Computed values

1. HfTaTi2Se8 (Cm, No. 8), nanosheet, 1 layer: rVV10 DOS near E_F (about ±0.2 eV) 0.443 states/eV per atom
2. (100)-oriented Hf5C4N surface (C2/m, No. 12), 9.4 Å film: r2SCAN DOS near E_F (about ±0.2 eV) 0.429 states/eV per atom
3. Hf2RuGe2 (P4/mbm), (100) surface, 12.8 Å film: r2SCAN DOS near E_F (about ±0.2 eV) 0.531 states/eV per atom
4. (001)-oriented NiAu2Zn2 surface (C2/m, No. 12), 10.6 Å film: vdW-DF2 DOS near E_F (about ±0.2 eV) 0.415 states/eV per atom
5. Rh2O3(II)-type Fe2O3 (Pbcn), (100) surface, 6.9 Å film: LDA DOS near E_F (about ±0.2 eV) 1.122 states/eV per atom, spin polarization P close to the Fermi level -18.54 %, largest local magnetic moment (spin contribution) 3.233 Bohr magnetons
6. (10-10)-oriented Mg3RuPd2Sn3 surface (P-62m, No. 189), 19.7 Å film: r2SCAN+SOC (remark: doubtful) DOS near E_F (about ±0.2 eV) 0.455 states/eV per atom
7. (11-20)-oriented HfAuZn4 surface (P6/mmm, No. 191), 6.4 Å film: HISS DOS near E_F (about ±0.2 eV) 0.332 states/eV per atom
8. Ba2AgCu (P21/m): r2SCAN+rVV10 DOS near E_F (about ±0.2 eV) 0.740 states/eV per atom